formula & symmetry & system & functional & remark & result & measured \\
\hline
Sr3V2O8 & R-3m & - & r2SCAN & - & net spin moment 0.00 Bohr magnetons per atom & - \\
Li₂MnN₂ & P3̄m1 & (0001) slab & r2SCAN & - & VBM depth below vacuum 2.28 eV & - \\
TaW3 & Immm & - & RPBE & −2.10 eV and −1.96 eV on other faces & RPBE ΔE_ads(*O) -1.72 eV & - \\
MgHf₃N₄ & Pm3̄m & interstitial O & r2SCAN & - & binding energy (BE) of one additional O atom 0.44 eV; volume change on inserting one O atom 11.2 Å³; change in total cell magnetisation on addition of one oxygen atom 0.00 μB & - \\
LaAsTe & Pnma & - & r2SCAN & - & net spin moment 0.00 Bohr magnetons per atom & - \\
YAlTeO₆ & P3̄1c & - & the study of doping limits (r2SCAN, against HSE06's band edges) & - & E_C − E_F at the n-type doping limit 1.25 eV; p-type Fermi level limit above E_v 1.58 eV & - \\
NiGa₁₅Si₈Te₈ & C2 & - & r2SCANh & - & heat of formation -0.17 eV/atom & - \\
Pr₆P₅ & C2/m & - & r2SCAN+rVV10 & - & shear modulus 43 GPa; Young's modulus 107 GPa & - \\
HfCoGe & Pnma & (201) slab & r2SCAN & - & specific surface energy 2.16 J/m2 & - \\
CsI & Fm3̄m & (100) slab & r2SCAN+rVV10 & - & VBM depth below vacuum 5.72 eV & CsI (Pm-3m): ionisation energy = 6.4 eV (photoemission threshold) \\
GdMgCu₄ & F4̄3m & - & r2SCAN & - & shear modulus 48 GPa; Young's modulus 124 GPa & - \\
TaSi & Pnma & - & r2SCAN & - & cell volume per atom 15.1 Å³/atom & - \\
Sc2Ni2Si & Immm & (112) surface, no spin & PBEsol & - & specific surface energy 1.66 J/m2 & - \\
CuIn₂AsS₂ & I4̄m2 & - & HSE06 with spin-orbit coupling where it matters, averaged at 300 K, over all directions & - & HSE06 mean hole effective mass m_h* 0.88 m_e & - \\
Ru₂VIn & Fm3̄m & (311) slab & r2SCAN & - & electron work function 4.16 eV & - \\
ordered In₀.₇₅Ga₀.₂₅Te & I4̄2m & (110) slab & RPBE & relaxed again to a volume 13% larger than its try's & adsorption energy of CO calculated with the RPBE functional -0.02 eV; adsorption energy of COOH calculated with the RPBE functional 0.63 eV; ΔE_CO* − ΔE_COOH* calculated with RPBE -0.66 eV & - \\